## LiMn2AsO6 [P1, No. 1]
r2SCAN+U results
D_calc: 4.76 g/cm3
decomposition energy (negative if stable): 36 meV/atom

## Ni5ZnGa2 [Pmm2]
DFT (r2SCAN) results
compression modulus: 189 GPa

## KRe3O2N4 [Amm2, No. 38]
hybrid DFT (HSE06) results
calculated bandgap: 1.11 eV

## BaTl3InPo3 [Fmm2, No. 42]
hybrid DFT (HSE06) results
calculated smallest valence-to-conduction band separation at the same k-point: 0.65 eV